formula, symmetry, system, theory, result
Rb2Cu2SeS, Amm2, -, r²SCAN+rVV10, electron occupation of the 3p subshell per sulfur atom 5.1; barycentre of the filled part of the S 3p band referenced to the valence band edge E_v -2.78 eV
monoclinic Cu₃Zn₄Al, "C2/m, monoclinic", -, r²SCAN, free-carrier plasma energy without interband screening 7.82 eV; lowest of the three principal unscreened plasma energies 7.61 eV; energy of the lowest plasmon mode 14.07 eV; plasmonic figure of merit −ε′/ε″ at 633 nm 0.27; opaque-surface solar absorptance α_sol 27 %; luminous transmittance T_lum for a 10 nm thin film 13 %
triclinic Ni₂PdPt₅, "P1, triclinic", -, r²SCAN, closest Ni–Pt contact distance 2.65 Å; closest Pd–Pt contact distance 2.71 Å; minimum Pt–Pt interatomic distance 2.71 Å
tetragonal (NH₄)₂ReI₆, "P4/mnc, tetragonal", -, r²SCAN+rVV10, VB1–VB2 splitting in the spin channel of the VBM 0.15 eV
hexagonal SrIr, "P6₃/mmc, hexagonal", -, r²SCAN+rVV10, calculated E_gap with SO coupling 0.00 eV
SrCaMgAsP, Cmc21, -, r²SCAN+rVV10, electron occupation of the 4s subshell per arsenic atom 1.8; barycentre of the filled part of the As 4s band referenced to the valence band edge E_v -9.82 eV; electron occupation of the 4p subshell per arsenic atom 5.0; barycentre of the filled part of the As 4p band referenced to the valence band edge E_v -1.61 eV; electron occupation of the 3p subshell per phosphorus atom 5.0; barycentre of the filled part of the P 3p band referenced to the valence band edge E_v -1.72 eV
orthorhombic FrTbCdSe₃, "Cmcm, orthorhombic", -, r²SCAN+rVV10, formation energy -1.6 eV per atom
tetragonal Ba₂Ni, "P4₂/mnm, tetragonal", -, r²SCAN, Bader volume averaged over Ba sites 41.9 Å^3; Bader volume averaged over Ni sites 40.7 Å^3
Ta5Nb2, I4/mmm, -, r²SCAN, free-carrier plasma energy without interband screening 7.97 eV; lowest of the three principal unscreened plasma energies 7.36 eV; energy of the lowest plasmon mode 22.39 eV; plasmonic figure of merit −ε′/ε″ at 633 nm 0.42; opaque-surface solar absorptance α_sol 31 %; luminous transmittance T_lum for a 10 nm thin film 38 %
tetragonal SrAu₃Si, "I4mm, tetragonal", -, r²SCAN, elastic constant C11 137 GPa; elastic constant C12 47.9 GPa; elastic constant C13 83.2 GPa; elastic constant C33 118 GPa; elastic constant C44 18.5 GPa; elastic constant C66 13.6 GPa
monoclinic Pb₃CuGe₅O₁₄, "C2/c, monoclinic", -, r²SCAN+U, total magnetic moment per atom 0.0 μB per atom
CoTa4Te4, Pbam, -, r²SCAN+rVV10, electron occupation of the 5p subshell per tellurium atom 4.3; mean energy of the filled tellurium 5p states measured from the Fermi level -3.16 eV
monoclinic Tl₅AcS₄, "C2/m, monoclinic", -, r²SCAN+rVV10, closest Tl–S contact distance 2.82 Å; closest Ac–S contact distance 2.96 Å
rhombohedral Ba₂PtZn₆Al, "R-3m, rhombohedral", -, r²SCAN, formation energy -0.4 eV per atom
tetragonal Ru₂TaSn, "I4/mmm, tetragonal", 119Sn Mössbauer spectroscopy, r²SCAN, Sn Mössbauer isomer shift with respect to CaSnO₃ or SnO₂ 1.16 mm/s; ΔE_Q(Sn) 0.08 mm/s; electric field gradient V_zz at Sn -0.92 ×10²¹ V/m²; asymmetry parameter η of the Sn EFG tensor 0.00
orthorhombic Ca₃Rh₂As₂, "Pbcm, orthorhombic", -, r²SCAN, Ca 3d partial density of states at the Fermi level per eV per Ca atom 0.14; Rh 4d partial density of states at the Fermi level per eV per Rh atom 0.30; As 4s partial density of states at the Fermi level per eV per As atom 0.015; As 4p partial density of states at the Fermi level per eV per As atom 0.20
cubic AgTe₃, "Im-3m, cubic", -, r²SCAN+rVV10, "ω_p 6.74 eV; v_F,rms 9.26 ×10⁵ m/s; figure of merit ρ_0λ 11.8 ×10⁻¹⁶ Ω m²"
tetragonal Ni₇SnP₂, "I4/mmm, tetragonal", -, r²SCAN, electron occupation of the 3d subshell per nickel atom 8.9; mean energy of the filled nickel 3d states measured from the Fermi level -2.30 eV; electron occupation of the 5s subshell per tin atom 1.4; mean energy of the filled tin 5s states measured from the Fermi level -8.98 eV; electron occupation of the 5p subshell per tin atom 3.1; mean energy of the filled tin 5p states measured from the Fermi level -4.59 eV
Rb2SnIBr5, I4mm, -, HSE06, calculated VBM–CBM gap 1.7 eV
Y2AgAu3Ga4, P-4m2, -, r²SCAN, CIELAB lightness L* 78; color coordinate a* -1; CIELAB b* 8; C*_ab 8
C6H12CuN2O8, Fdd2, -, r²SCAN+rVV10, saturation magnetization 0.047 T
tetragonal ZrSiSb, "P4/nmm, tetragonal", -, r²SCAN, ε_2 at 0.5 eV excluding the intraband (Drude) term 15; ε_2 at 0.75 eV excluding the intraband (Drude) term 12; ε_2 at 1 eV excluding the intraband (Drude) term 12; ε_2 at 1.25 eV excluding the intraband (Drude) term 14; ε_2 at 1.5 eV excluding the intraband (Drude) term 16; ε_2 at 2 eV excluding the intraband (Drude) term 15
GdCr4Al8, I4/mmm, 155Gd Mössbauer spectrum, r²SCAN, Gd isomer shift relative to the SmPd₃ source 0.51 mm/s; Gd quadrupole interaction eQV_zz 4.29 mm/s; electric field gradient V_zz at Gd 9.75 ×10²¹ V/m²; asymmetry parameter η of the Gd EFG tensor 0.00
trigonal Hf₆In₂N, "P-3m1, trigonal", -, r²SCAN, electron occupation of the 5d subshell per hafnium atom 2.9; mean energy of the filled hafnium 5d states measured from the Fermi level -1.87 eV; electron occupation of the 5s subshell per indium atom 1.1; mean energy of the filled indium 5s states measured from the Fermi level -6.45 eV; electron occupation of the 5p subshell per indium atom 2.5; mean energy of the filled indium 5p states measured from the Fermi level -2.58 eV